Calculated properties

r2SCAN run on Fe2OsIr in Fm-3m finished: formation energy = -0.02 eV/atom